First-principles data

monoclinic hafnia (P21/c), interstitial tantalum (Ta(i)) by r²SCAN with HSE06 band edges (remark: a lower state may be missing; spin-orbit coupling matters here, and is left out; less sure for a partly filled d or f shell; the host's gap may be too narrow) → transition level ε(2+/+) measured from the VBM 4.00 eV, transition level ε(2+/+) measured down from the CBM 1.69 eV, transition level ε(+/0) measured from the VBM 4.52 eV, transition level ε(+/0) measured down from the CBM 1.16 eV, transition level ε(0/-) measured from the VBM 4.91 eV, transition level ε(0/-) measured down from the CBM 0.77 eV
F adatom on free-standing monolayer 2H-MoS2 by hybrid DFT (HSE06) (remark: such values missed their lab check) → transition level ε(+/0) measured from the VBM 0.93 eV, transition level ε(+/0) measured down from the CBM 1.29 eV, absolute (+1/0) transition level (vacuum level = 0) -5.44 eV, transition level ε(0/-) measured from the VBM 1.48 eV, transition level ε(0/-) measured down from the CBM 0.74 eV, absolute (0/-1) transition level (vacuum level = 0) -4.89 eV
β-silicon nitride, interstitial silver (Ag(i)) by hybrid DFT (HSE06) (remark: a lower state may be missing; less sure for a partly filled d or f shell; the host's gap may be too narrow; this method missed its lab check) → transition level ε(-/3-) measured from the VBM 5.19 eV, transition level ε(-/3-) measured down from the CBM 0.58 eV
gallium nitride (GaN), interstitial gold (Au(i)), net magnetization 0 μB (q = +1), 1 μB (q = 0), metastable geometry for q = +1 by HISS (remark: this method missed its lab check) → transition level ε(+/0) measured from the VBM 3.40 eV, transition level ε(+/0) measured down from the CBM 0.66 eV
O on N's site beside a vacancy of N in free-standing monolayer h-BN by hybrid DFT (HSE06) (remark: such values missed their lab check) → transition level ε(+/0) measured from the VBM 1.08 eV, absolute (+1/0) transition level (vacuum level = 0) -5.48 eV, transition level ε(0/-) measured from the VBM 4.45 eV, absolute (0/-1) transition level (vacuum level = 0) -2.12 eV
sinoite (disilicon dinitride oxide), interstitial molybdenum (Mo(i)) by DD-RSH-CAM (remark: a lower state may be missing; less sure for a partly filled d or f shell; the host's gap may be too wide; this method missed its lab check) → transition level ε(-/3-) measured from the VBM 6.84 eV, transition level ε(-/3-) measured down from the CBM 1.27 eV
bixbyite dysprosia, magnesium atom occupying a dysprosium lattice site (Mg(Dy)), Wyckoff 8a site, 6-fold coordinated by O, mean neighbour distance 2.28 Å by DD-RSH-CAM (remark: the host's gap may be too wide; this method missed its lab check; 4f levels left out) → transition level ε(3+/2+) measured from the VBM 1.16 eV, transition level ε(3+/2+) measured down from the CBM 5.58 eV, transition level ε(2+/+) measured from the VBM 1.57 eV, transition level ε(2+/+) measured down from the CBM 5.17 eV, transition level ε(+/-) measured from the VBM 1.94 eV, transition level ε(+/-) measured down from the CBM 4.80 eV
zincblende GeSi (F-43m), strontium atom occupying a germanium lattice site (Sr(Ge)) by hybrid DFT (HSE06) (remark: not converged with the cell's size) → transition level ε(0/-) measured from the VBM 0.44 eV, transition level ε(0/-) measured down from the CBM 0.66 eV
rhombohedral BTO, interstitial hydrogen (H(i)) by hybrid DFT (HSE06) (remark: a lower state may be missing; the host's gap is unsure; not checked against measurements) → transition level ε(+/0) measured from the VBM 3.54 eV, transition level ε(+/0) measured down from the CBM 0.75 eV
4H-silicon carbide, oxygen–boron defect pair (O(C)–B(C)), global-minimum configuration found for each charge state by DD-r²SCAN (remark: not checked against measurements) → transition level ε(+/0) measured from the VBM 2.52 eV, pressure coefficient of the (+1/0) transition level relative to the valence band maximum 17 meV/GPa, rate of change with pressure of EC − ET for the (+1/0) level -14 meV/GPa
beta-Ga2O3 (C2/m), N on O's site next to a vacancy of O, in its lowest form at each charge by DD-r²SCAN (remark: its two charges lie on unlike sites or axes; not checked against measurements) → transition level ε(+/-) measured from the VBM 3.89 eV, pressure coefficient of the (+1/-1) transition level relative to the valence band maximum -19 meV/GPa, rate of change with pressure of EC − ET for the (+1/-1) level 64 meV/GPa
alpha-quartz SiO2 (P3221), interstitial Zn by hybrid DFT (HSE06) (remark: a lower state may be missing; a charge may not be stable; the host's gap may be too narrow; this method missed its lab check) → transition level ε(2+/+) measured from the VBM 4.68 eV, transition level ε(2+/+) measured down from the CBM 3.13 eV, transition level ε(+/0) measured from the VBM 4.77 eV, transition level ε(+/0) measured down from the CBM 3.04 eV
interstitial oxygen in amorphous indium gallium oxide (In:Ga = 1:1), at a site where it rests at charge 0 as a peroxide ion, with O bonded to Ga at 1.93 Å, and O bonded to Ga at 1.87 Å, Ga at 1.91 Å by DFT (r2SCAN) (remark: a learned potential made the glass; not checked against measurements, and a related check on crystals missed; one site in one model) → transition level ε(0/2-) measured from the VBM 0.70 eV
CaF2 (Fm-3m), interstitial Cl by r²SCAN with HSE06 band edges (remark: a lower state may be missing; the host's gap may be too narrow) → transition level ε(+/-) measured from the VBM 2.84 eV, transition level ε(+/-) measured down from the CBM 6.60 eV
zinc-blende AlAs (F-43m), Sn on As's site by DD-RSH-CAM (remark: a charge may not be stable; this method missed its lab check) → transition level ε(2+/+) measured from the VBM 0.05 eV, transition level ε(2+/+) measured down from the CBM 2.19 eV
gallium arsenide (GaAs), strontium atom occupying a gallium lattice site (Sr(Ga)) by hybrid DFT (HSE06) (remark: spin-orbit coupling matters here, and is left out; not checked against measurements) → transition level ε(0/-) measured from the VBM 0.51 eV, transition level ε(0/-) measured down from the CBM 0.84 eV